Calculated properties

r²SCAN+rVV10//rev-vdW-DF2 predicts that Si2Cl6* dissociation to 2 SiCl3* on the Si termination of TaSi2(10-12), precovered with 11.8 Si per nm² (slab area 1.53 × 10⁻¹⁴ cm² per cell) (remark: the same calculation in rev-vdW-DF2 missed its lab check on clean surfaces' barriers) has a reaction barrier measured from the adsorbed reactant of 1.72 eV, an Ea,app (from the gas-phase reactant) of 1.05 eV and a transition-state energy relative to that on the clean surface, both referenced to the gas phase of 0.68 eV.
rev-vdW-DF2 gives an ordered monolayer of the thiol C12H26S (R-SH → RS* + ½ H2, R = dodecyl) on clean (110) facet of NiAl (remark: not checked against measurements; a small difference, which magnifies errors) a ΔE_rxn per additional molecule for a coverage change from 3.46 to 4.33 nm⁻² (exothermic if negative) of -1.8 eV.
r²SCAN+rVV10//rev-vdW-DF2 gives the reaction Co(cyclo[C(CHCH3)CHCHCHCH])* → Co* + cyclo[C(CHCH3)CHCHCHCH]* on Co/Si-terminated CoSi2(110) (remark: this method puts whole depositions too far uphill; the surface itself rearranges) a surface reaction energy ΔE, each adsorbate in its own cell of -0.59 eV.
HSE06 hybrid DFT predicts that Li replacing Ga (LiGa) in monoclinic Ga2O3 (charge +1, spin 3/2, on the Ga site with 4 O at a mean 1.84 Å, about Cs symmetry, nucleus: O with 2 Ga at 1.89 to 2.01 Å and 1 Li at 1.92 Å, 2.98 Å from the atom with the most spin, mean of 2 alike) (remark: the ground state is unsure) has a ¹⁷O A_iso of -20.3 MHz, an anisotropic ¹⁷O hyperfine coupling constant b (A∥ = a + 2b) of -41.5 MHz, an oxygen-17 quadrupole coupling constant (QCC) of -12.2 MHz, an asymmetry parameter of the electric-field-gradient (EFG) tensor of 0.52, a net unpaired spin inside the atomic Voronoi polyhedron of 0.816 electrons and a l = 0 projected spin population in the atom's PAW sphere of 0.013 electrons.